Calculated properties

With HSE, we obtain for Ga4AlP4As in I-4m2 a V/N of 21 Å^3/atom.
With HSEsol, we obtain for the (1 0 0) FePt4Ni3 surface in No. 139 (3.8 Å film) (remark: doubtful: it includes the strain energy of another functional's geometry) a surface energy of 2.3 J/m^2.
Calculations on the (1 1 0) GeTe2 surface in No. 122 (16.4 Å film) with HSE yield a theoretical Eg (direct) of 0.810 eV.
Calculations on B2PSb in No. 160 with r²SCAN yield a unit cell dimension a of 3.475 Å and a unit cell dimension c of 34.05 Å.
With optPBE-vdW, we obtain for a thin (11-20)-oriented layer of PdAuSnSb (about 8 Å thick, with Pb for the outermost Sn) a work function Φ of 4.5 eV.
With r²SCAN-L, we obtain for a (11-20) film of BaZnGe (about 9 Å thick, with Ca for the outermost Ba) an EA of 3.7 eV.
With rev-vdW-DF2, we obtain for Hf4SbAsP2 in P-6m2 a density of states within about 0.2 eV of the Fermi energy of 0.216 states/eV per atom.
Calculations on a Si dopant on a P site in In2Al3PAs4 in No. 1 (1 in 4) with r²SCAN yield a substitutional energy of 2.4 eV.
Calculations on Na2TaNbSe3Te in No. 8 with SevenNet-l3i5 (machine-learned potential) yield a Na2Nb2Se3Te–Na2Ta2Se3Te mixing energy (P3m1 endmembers as reference) of -3.590 meV/atom.
Calculations on the (1 0 0) BaNi3P2 surface in No. 12 (19.8 Å film) with GGA-PBEsol yield a work function Φ of 3.3 eV.
With GGA-PBEsol, we obtain for HfTiNiSi2 in No. 119 an enthalpy of formation of -0.6 eV/atom.
With BEEF-vdW, we obtain for a neutral Sn-site vacancy (site 2 of 2) in Li2SnS3 in No. 15 (24-atom cell, from the pure elements) (remark: doubtful: it includes the strain energy of another functional's geometry) a ΔEf of 5.8 eV.
With HSE, we obtain for the (1 0 1) ordered Ba2.5Ca0.5Mg2 surface in No. 123 (12.6 Å film) a work function Φ of 2.7 eV.
With HSE, we obtain for Zr4CuGa in I422 a density of states within about 0.4 eV of the Fermi energy of 0.751 states/eV per atom.
With SevenNet-0 (machine-learned potential), we obtain for Cu2ZnSiS2Te2 in No. 42 a V/N of 23 Å^3/atom.
With AM05, we obtain for Sc2ZrNi4Si4 in No. 71 (remark: doubtful: it includes the strain energy of another functional's geometry) an enthalpy of formation of -0.9 eV/atom.
Calculations on a neutral Fe-site vacancy in YNb2Fe2 in No. 139 (25-atom cell) with HSE yield a density of states within about 0.4 eV of the Fermi energy of 0.661 states/eV per atom, a spin polarisation near the Fermi level of -11.18 %, a total magnetic moment per cell of 9.397 μB and a maximum spin magnetic moment on a single atom of 3.339 μB.
With GGA-PBEsol, we obtain for a Hf dopant on a Gd site in Heusler GdPd2In (1 in 8) a density of states within about 0.4 eV of the Fermi energy of 0.592 states/eV per atom, a spin polarisation near the Fermi level of -4.32 %, a total magnetic moment per cell of 50.24 μB and a maximum spin magnetic moment on a single atom of 7.005 μB.
Calculations on the (0 0 1) Fe2PdNi6 surface in No. 12 (7.1 Å film) with HSE (remark: doubtful: it includes the strain energy of another functional's geometry) yield a surface energy of 2.2 J/m^2.
Calculations on the (100) surface of VW8 in I4/mmm (4.7 Å film) with r²SCAN+rVV10 yield a density of states within about 0.2 eV of the Fermi energy of 0.801 states/eV per atom.
Calculations on TaTiSi in No. 127 with MACE-MPA-0 (machine-learned potential) yield a bulk modulus of 179 GPa.
Calculations on an Al dopant on a Nb site in cubic perovskite BaNbO3 in No. 221 (1 in 7) with r²SCAN yield a substitutional energy of -0.8 eV.
With r²SCAN+rVV10+SOC, we obtain for Sc2PAs in R-3m a density of states within about 0.4 eV of the Fermi energy of 0.123 states/eV per atom.
With GGA-PBEsol, we obtain for TiMnFeAl in No. 216 a frequency of the lowest Γ-point optical mode (negative values denote imaginary frequencies) of 230.2 1/cm.